Simulation summary

Crystal & Symmetry & System & Method & Density of states within about 0.2 eV of the Fermi energy [states/eV per atom] & Spin polarization ratio near the Fermi energy [%] & Maximum spin magnetic moment on a single atom [μB] \\
\hline
CoAu$_{2}$Cu & C2/m & P = 3 GPa & revPBE & 0.928 & -70.41 & 1.734 \\